DFT results

[r2SCAN] amorphous In-Zn mixed oxide with a molar In-to-Zn ratio of 1:2, O atom (bonded to 1 In and 3 Zn; 1.90 Å from the defect) at interstitial H (charge -1; as a hydroxyl; nearest metals Zn at 2.4 Å, Zn at 2.5 Å, Zn at 2.5 Å, Zn at 2.5 Å and In at 3.1 Å) (remark: such values missed their lab check; a learned potential made the glass; it may ionize in a larger cell; metals trap two of the electrons, and in HSE06 such forms are almost never as stable as charge +1; includes a lasting rearrangement of the glass): quadrupole coupling C_Q of ¹⁷O = 3.34 MHz, field-gradient asymmetry η = 0.50
[LAK on r2SCAN geometries] amorphous mixed oxide of indium, gallium and zinc in the atomic proportions 1:2:1, O atom (bonded to 1 In and 2 Zn; to 2 In and 2 Zn without the defect; 2.75 Å from the defect) at an O vacancy (charge +2; the missing O was bonded to 1 In, 1 Ga and 1 Zn; nearest metals Ga at 1.9 Å, Zn at 2.1 Å, In at 3.0 Å, In at 3.1 Å and In at 3.4 Å) (remark: such values missed their lab check; a learned potential made the glass; the structure isn't a minimum in HSE06; includes a lasting rearrangement of the glass): quadrupole coupling C_Q of ¹⁷O = 4.68 MHz
[r2SCAN] amorphous In-Ga-Zn oxide (In:Ga:Zn = 2:1:2), O atom (bonded to 1 In, 1 Ga and 1 Zn at 1.88 to 2.03 Å), defect-free, quenched sample 6 (remark: such values missed their lab check; a learned potential made the glass): quadrupole coupling C_Q of ¹⁷O = 6.26 MHz, field-gradient asymmetry η = 0.47
[HSE06 on r2SCAN geometries] Ga₂O₃ (amorphous), O atom (bonded to 3 Ga at 1.85 to 2.21 Å), defect-free, quenched sample 5 (remark: such values missed their lab check; a learned potential made the glass): quadrupole coupling C_Q of ¹⁷O = 6.97 MHz
[HSE06 on r2SCAN geometries] amorphous In-Zn mixed oxide with a molar In-to-Zn ratio of 1:3, O atom (bonded to 2 In and 2 Zn at 1.97 to 2.34 Å), defect-free, quenched sample 5 (remark: such values missed their lab check; a learned potential made the glass): quadrupole coupling C_Q of ¹⁷O = -2.13 MHz
[LAK on r2SCAN geometries] amorphous mixed oxide of indium, gallium and zinc in the atomic proportions 4:1:1, O atom (neighbours Zn at 2.02 Å (which has 4 O), In at 2.08 Å (5 O), In at 2.09 Å (6 O); 2.38 Å from the defect) at interstitial H (charge -1; as H on metal; nearest metals In at 1.8 Å, Zn at 2.0 Å, In at 2.6 Å, Ga at 3.0 Å and Ga at 3.2 Å) (remark: such values missed their lab check; a learned potential made the glass; usually not the lowest form at this charge): quadrupole coupling C_Q of ¹⁷O = 4.75 MHz, field-gradient asymmetry η = 0.22
[r2SCAN] amorphous Ga-Zn mixed oxide with a molar Ga-to-Zn ratio of 1:1, O atom (bonded to 2 Ga and 2 Zn at 1.88 to 2.22 Å), defect-free, quenched sample 4 (remark: such values missed their lab check; a learned potential made the glass): quadrupole coupling C_Q of ¹⁷O = -3.18 MHz, field-gradient asymmetry η = 0.83
[HSE06 on r2SCAN geometries] amorphous In-Ga-Zn oxide (In:Ga:Zn = 1:4:1), O atom (bonded to 2 Ga and 1 Zn; to 3 Ga and 1 Zn without the defect; 2.78 Å from the defect) at an O vacancy holding one H (charge -1; as H on metal; the missing O was bonded to 1 In and 3 Ga; nearest metals Ga at 1.8 Å, Ga at 2.0 Å, In at 2.5 Å, Ga at 2.5 Å and Ga at 3.1 Å) (remark: such values missed their lab check; a learned potential made the glass; metals trap two of the electrons, and in HSE06 such forms are almost never as stable as charge +1): quadrupole coupling C_Q of ¹⁷O = 4.32 MHz
[LAK on r2SCAN geometries] amorphous In-Ga oxide (In:Ga = 1:2), O atom (bonded to 3 Ga; 3.18 Å from the defect) at interstitial H (charge +1; as a hydroxyl; nearest metals Ga at 2.2 Å, Ga at 2.4 Å, Ga at 2.5 Å, In at 2.9 Å and Ga at 3.3 Å) (remark: such values missed their lab check; a learned potential made the glass): quadrupole coupling C_Q of ¹⁷O = 4.63 MHz
[HSE06 on r2SCAN geometries] amorphous In-Ga mixed oxide with a molar In-to-Ga ratio of 1:5, O atom (bonded to 2 Ga at 1.77 to 1.81 Å), defect-free, quenched sample 6 (remark: such values missed their lab check; a learned potential made the glass): quadrupole coupling C_Q of ¹⁷O = 5.22 MHz
[HSE06 on r2SCAN geometries] amorphous mixed oxide of indium, gallium and zinc in the atomic proportions 5:1:6, O atom (bonded to 1 Ga and 2 Zn at 1.82 to 1.94 Å), defect-free, quenched sample 6 (remark: such values missed their lab check; a learned potential made the glass): quadrupole coupling C_Q of ¹⁷O = 3.22 MHz
[HSE06 on r2SCAN geometries] amorphous In-Ga mixed oxide with a molar In-to-Ga ratio of 3:1, O atom (bonded to 3 In and 1 Ga at 1.90 to 2.26 Å), defect-free, quenched sample 8 (remark: such values missed their lab check; a learned potential made the glass): quadrupole coupling C_Q of ¹⁷O = 3.01 MHz
[LAK on r2SCAN geometries] amorphous mixed oxide of indium, gallium and zinc in the atomic proportions 2:3:1, O atom (bonded to 2 In and 2 Zn; 3.87 Å from the defect) at interstitial H (charge -1; as H on metal; nearest metals Ga at 1.7 Å, In at 1.9 Å, Ga at 2.8 Å, Ga at 3.0 Å and Ga at 3.0 Å) (remark: such values missed their lab check; a learned potential made the glass; usually not the lowest form at this charge): quadrupole coupling C_Q of ¹⁷O = -2.78 MHz
[LAK on r2SCAN geometries] amorphous mixed oxide of indium, gallium and zinc in the atomic proportions 2:1:3, O atom (bonded to 2 In and 1 Ga; to 1 In, 1 Ga and 1 Zn without the defect; 1.61 Å from the defect) at interstitial H (charge -1; as a hydroxyl; nearest metals Zn at 2.5 Å, Ga at 2.7 Å, Zn at 2.7 Å, In at 2.9 Å and In at 2.9 Å) (remark: such values missed their lab check; a learned potential made the glass; it may ionize in a larger cell; metals trap two of the electrons, and in HSE06 such forms are almost never as stable as charge +1; includes a lasting rearrangement of the glass): quadrupole coupling C_Q of ¹⁷O = -3.37 MHz
[HSE06 on r2SCAN geometries] amorphous Ga-Zn mixed oxide with a molar Ga-to-Zn ratio of 2:1, O atom (bonded to 2 Ga and 1 Zn at 1.82 to 1.90 Å), defect-free, quenched sample 8 (remark: such values missed their lab check; a learned potential made the glass): quadrupole coupling C_Q of ¹⁷O = 5.71 MHz
[HSE06 on r2SCAN geometries] amorphous In-Zn mixed oxide with a molar In-to-Zn ratio of 2:1, O atom (bonded to 2 In and 2 Zn at 1.90 to 2.46 Å), defect-free, quenched sample 8 (remark: such values missed their lab check; a learned potential made the glass): quadrupole coupling C_Q of ¹⁷O = 3.39 MHz